Simulation summary

amorphous InGaZnO4 with 6.9 OH per nm², N atom (bonded to 2 H and C, and to Ga of the surface; donating an H bond to O) of intact adsorbed aniline, coverage 0.86 per nm² | r2SCAN+rVV10 (remark: one small patch, and a learned potential made the glass; the surface is metastable, as it has a lower form) | N-H bond length (min) 1.01 Å | longest N–H bond 1.02 Å | bond distance R(N–C) 1.42 Å | bond length between adsorbate N and surface Ga 2.26 Å | H···O hydrogen-bond length (as donor) 1.98 Å | vertical position with respect to the top non-H surface atom prior to adsorption -0.1 Å
tantalum impurity at the (11-23)[1-100] symmetric tilt boundary in hexagonal close-packed ruthenium, 0.83 nm² per solute atom | PBEsol (remark: only its sign in r2SCAN was checked against measurements) | solute-induced change in the work of separation per solute atom in the Rice-Wang model, solute staying where cleavage leaves it (negative = embrittling) 0.48 eV
amorphous SiO2 of low density, one Xe atom, at one cell's lowest site, centred 3.7 Å from the nearest atom of the undisturbed glass, closest contact Xe to O 3.71 Å, at rest | r2SCAN+rVV10 (remark: the glass is a bond-switching model) | highest harmonic vibrational wavenumber of the guest in the rigid glass 30 cm^-1 | rigid-host harmonic frequency ω of guest mode 2 (in descending order of frequency) 20 cm^-1
rutile (TiO2), V_O defect, charge +1, spin 1/2, about Cs symmetry, nucleus: Ti with 5 O at 1.75 to 1.98 Å, 2.84 Å from the atom with the most spin | HSE06 (remark: not checked against measurements; the defect's images may have set the spin's place; its structure isn't quite that of the measured centre) | ⁴⁷Ti quadrupolar coupling constant 50.0 MHz | η 0.83
a-Si3N4, reaction Si-N + H2S → Si-SH + H-N of one molecule with one Si-N bond, at a typical 1.81 Å bond making Si–N–Si angles of 114° and 125°, target Si bonded to 4 N, leaving N to 3 Si | r2SCAN on r2SCAN+rVV10 geometries (remark: the same calculation in r2SCAN+rVV10 missed its lab check on reaction energies; a learned potential made the glass; other bonds change too) | reaction energy relative to the gas-phase molecule and the pristine glass (negative = exothermic) 4.32 eV
gaseous WF5(SH)⁺, doublet, cation of: pentafluoro(sulfanyl)tungsten | ωB97X-D3(BJ) | largest angle subtended at W by F and S 179 deg
the reaction Al(N(CH3)2)(CH3)2* → Al(CH3)2* + N(CH3)2* on Mo(110) | RPBE//rev-vdW-DF2 | activation barrier relative to the adsorbed reactant 0.41 eV | transition-state level on the energy profile, with the gas-phase reactant as zero -0.45 eV
an O vacancy with 2 N in place of 2 O beside it near the interface of amorphous Al2O3 on amorphous InGaZnO4, 6.4 Å into the amorphous InGaZnO4 from interface 1 | HSE06 (remark: one site in one model; a metastable level; the glass itself may hold the carrier; includes a wider rearrangement of the stack; an unsure charge correction; this method missed its lab check) | Fermi level above the amorphous InGaZnO4 VBM at which charge states +3 and +2 have equal formation energy 2.18 eV